Simulation summary

Formula  Case  Theory  Remark  Result
bare β-Ga2O3 (010) surface  C atom (bonded to 3 H and N; one of 8 alike) of intact adsorbed Hf(NMe2)4, coverage 0.73 per nm²  r2SCAN on r2SCAN+rVV10 geometries  the surface is metastable, as it has a lower form; partly dissociated, with a bond stretched by over 18%; a bond of the surface opens  Bader charge of C (ground state) 0.28 e; Bader charge of C (with the core hole, counting its charge) -0.82 e; adsorbate's gain of Bader electrons with the core hole (which overstates the charge transfer) 0.16; range of the initial-state C 1s shifts over the like atoms (highest less lowest) 0.88 eV
bare AlN(10-10)  C atom (bonded to 2 H, C and Ga; one of 2 alike) of intact adsorbed GaEt3, coverage 1.08 per nm²  r2SCAN on r2SCAN+rVV10 geometries  at best metastable, as a reacted form is lower  Bader charge of C (ground state) -0.37 e; Bader charge of C (with the core hole, counting its charge) -1.16 e; adsorbate's gain of Bader electrons with the core hole (which overstates the charge transfer) 0.17; range of the initial-state C 1s shifts over the like atoms (highest less lowest) 0.12 eV
fluorinated monoclinic HfO2(001) surface with 7.6 bridging F atoms per nm²  C atom (bonded to 3 H and C; one of 2 alike) of intact adsorbed iPrOH, coverage 0.95 per nm²  r2SCAN on r2SCAN+rVV10 geometries  one of several forms of this termination; the surface is metastable, as it has a lower form  Bader charge of C (ground state) 0.09 e; Bader charge of C (with the core hole, counting its charge) -1.08 e; adsorbate's gain of Bader electrons with the core hole (which overstates the charge transfer) 0.08; range of the initial-state C 1s shifts over the like atoms (highest less lowest) 0.26 eV
4H-SiC  Co(Si) defect, 4H polytype, charge +1, on the Si site with 4 C at 1.89 to 1.90 Å  r2SCAN  -  Bader charge of C (mean over 4 atoms 1.9 Å from the defect's centre) -2.12 e; Bader charge of Si (mean over 11 atoms 3.1 Å from the defect's centre) 2.72 e; Bader charge of C (mean over 2 atoms 4.7 Å from the defect's centre) -2.70 e
bare β-Si3N4 (0001) surface  C atom (in C8H12Pt; bonded to H, 2 C and Pt) of reacted Pt(MeCp)Me3 (split into C9H15Pt (on N and Si) and H (on N)), coverage 0.67 per nm²  r2SCAN on r2SCAN+rVV10 geometries  the surface is metastable, as it has a lower form; other products may be lower  Bader charge of C (ground state) -0.03 e
amorphous InGaZnO4 surface with OH at an areal density of 6.9 nm⁻²  C atom (in C2H5Al; bonded to 3 H and C) of the adsorbed product of the step O-H* + O-AlEt2* → (O)2AlEt* + C2H6 (earlier: AlEt3 monomer binds at O-H and loses Et as C2H6), coverage 0.86 per nm²  r2SCAN on r2SCAN+rVV10 geometries  one small patch, and a learned potential made the glass; the surface is metastable, as it has a lower form; the product may have lower forms  Bader charge of C (ground state) 0.02 e; Bader charge of C (with the core hole, counting its charge) -1.08 e; adsorbate's gain of Bader electrons with the core hole (which overstates the charge transfer) 0.11
pristine (-111) facet of m-ZrO2  C atom (bonded to 3 H and C; 1.9 Å above the adsorbate-free surface's top heavy atom; one of 2 alike) of intact adsorbed AlEt3, coverage 0.75 per nm²  r2SCAN on r2SCAN+rVV10 geometries  -  Bader charge of C (ground state) -0.01 e; Bader charge of C (with the core hole, counting its charge) -1.09 e; adsorbate's gain of Bader electrons with the core hole (which overstates the charge transfer) 0.10; range of the initial-state C 1s shifts over the like atoms (highest less lowest) 0.30 eV
Ru(0001), with a full layer of H in fcc hollows  C atom (bonded to 3 H and C; one of 2 alike) of intact adsorbed SiH3(NEt2), coverage 0.99 per nm²  r2SCAN on r2SCAN+rVV10 geometries  -  Bader charge of C (ground state) 0.04 e; range of the initial-state C 1s shifts over the like atoms (highest less lowest) 0.15 eV
α-cristobalite SiO2(101) with 2.4 OSiMe3 and 2.4 OH per nm²  C atom (in a molecule with no bond to the surface; bonded to 3 H and C) of intact adsorbed BuPO3H2, coverage 0.61 per nm²  r2SCAN on r2SCAN+rVV10 geometries  one of several forms of this termination  Bader charge of C (ground state) 0.07 e; Bader charge of C (with the core hole, counting its charge) -1.09 e; adsorbate's gain of Bader electrons with the core hole (which overstates the charge transfer) 0.05
pristine (010) facet of Pnma NiSi (smallest lattice constant b)  C atom (bonded to 3 H and C; one of 3 alike) of intact adsorbed tBuOH, coverage 0.89 per nm²  r2SCAN on r2SCAN+rVV10 geometries  the thin slab distorts; the surface is metastable, as it has a lower form  Bader charge of C (ground state) -0.01 e; range of the initial-state C 1s shifts over the like atoms (highest less lowest) 0.18 eV
(001)-oriented anatase TiO2 after surface hydroxylation (4.7 × 10¹⁴ terminal OH groups/cm²)  C atom (in C2H6Ga; bonded to 3 H and Ga; one of 2 alike) of the adsorbed product of the step O-H* + GaMe3 → O-GaMe2* + CH4, coverage 0.78 per nm²  r2SCAN on r2SCAN+rVV10 geometries  the real surface's full reconstruction is left out; the product may have lower forms  Bader charge of C (ground state) -0.42 e; Bader charge of C (with the core hole, counting its charge) -1.20 e; adsorbate's gain of Bader electrons with the core hole (which overstates the charge transfer) 0.14
GaN(0001) with OH (θ = 3/4) and H2O (θ = 1/4) coadsorbed on separate top-layer Ga atoms  C atom (in C2H5Zn; bonded to 2 H, C and Zn) of the adsorbed product of the step O-H* + ZnEt2 → O-ZnEt* + C2H6, coverage 0.95 per nm²  r2SCAN on r2SCAN+rVV10 geometries  the slab has an unscreened polarization field; the surface is metastable, as it has a lower form; the product may have lower forms  Bader charge of C (ground state) -0.25 e; Bader charge of C (with the core hole, counting its charge) -1.12 e; adsorbate's gain of Bader electrons with the core hole (which overstates the charge transfer) 0.15
clean Cu(111)  C atom (in C5H4; bonded to H and 2 C, and to Cu of the surface; one of 4 alike) of the adsorbed product of the step C5H5* → C5H4* + H* (earlier: Cp is adsorbed alone), coverage 1.14 per nm²  r2SCAN on r2SCAN+rVV10 geometries  the product may have lower forms  Bader charge of C (ground state) -0.20 e; Bader charge of C (with the core hole, counting its charge) -1.24 e; adsorbate's gain of Bader electrons with the core hole (which overstates the charge transfer) 0.74; range of the initial-state C 1s shifts over the like atoms (highest less lowest) 0.20 eV
Si(100)-(2×1), with one NH2 and one H on each dimer, and every NH2 on the same side of the row  C atom (in C4F6; bonded to F and 2 C, and to Si of the surface; one of 2 alike) of reacted hexafluorobutadiene (turned into C4H4F6N2 (with H4N2 from the slab, on Si)), coverage 0.85 per nm²  r2SCAN on r2SCAN+rVV10 geometries  other products may be lower  Bader charge of C (ground state) 0.08 e; Bader charge of C (with the core hole, counting its charge) -0.52 e; adsorbate's gain of Bader electrons with the core hole (which overstates the charge transfer) 0.51; range of the initial-state C 1s shifts over the like atoms (highest less lowest) 0.17 eV
hydroxyl-covered (0001) face of alpha-Al2O3 bearing 15.3 bridged OH groups per square nanometre  C atom (in C2H5Al; bonded to 2 H and Al) of the adsorbed product of the step O-AlMe2* + O → O-AlMe(CH2)* + OH (earlier: AlMe3 monomer binds at O-H and loses Me as CH4), coverage 0.73 per nm²  r2SCAN on r2SCAN+rVV10 geometries  the product may have lower forms; less sure, as electrons probably drifted into a level that the hole pulls down  Bader charge of C (with the core hole, counting its charge) -1.19 e; local spin moment of C (with the core hole) 0.40 μB; adsorbate's gain of Bader electrons with the core hole (which overstates the charge transfer) 0.28
Ir(111)-(2×2) with 0.25 ML of O in fcc sites  C atom (in C3CoNO4; bonded to O, and to O and Ir of the surface) of reacted Co(CO)3(NO) (split into C2CoNO3 (on Ir) and CO (on Ir and O)), coverage 0.98 per nm²  r2SCAN on r2SCAN+rVV10 geometries  other products may be lower  Bader charge of C (ground state) 1.49 e; Bader charge of C (with the core hole, counting its charge) 0.47 e; adsorbate's gain of Bader electrons with the core hole (which overstates the charge transfer) 1.53